Computed values

| Formula | Symmetry | Functional | Mean Bader basin volume (K) [Å³] | Mean Bader basin volume (Ti) [Å³] | Mean Bader basin volume (O) [Å³] | Mean Bader basin volume (Se) [Å³] |
|---|---|---|---|---|---|---|
| K2OSe2Ti | C2/m | r2SCAN+rVV10 | 22.8 | 10.2 | 21.4 | 46.0 |